Simulation summary

When a hexagonal Ru (0001) contact on hexagonal BeO (11-20), fit 4 is calculated with r2SCAN+rVV10 with HSE06 band edges (remark: this method failed a lab check: a barrier's change between two metals on one substrate), the φ_Bn is 5.26 eV and the φ_Bp is 4.33 eV.

When cubic NaF (100) covered by bcc Cr (100) is calculated with r2SCAN+rVV10, the shortest nearest-neighbour distance across the interface is 2.13 angstrom and the interface dipole potential is 2.02 eV.

When cubic antiperovskite Mg3PN is calculated with r2SCAN, the ΔE_f is -0.88 eV/atom.

We ran r2SCAN+rVV10 with HSE06 band edges on a cubic SrTiO3 (100)/monoclinic Ta2O5 (110) junction and found that its ΔE_v (SrTiO3 relative to Ta2O5) is 0.297 eV and its ΔE_c (SrTiO3 relative to Ta2O5) is -1.05 eV.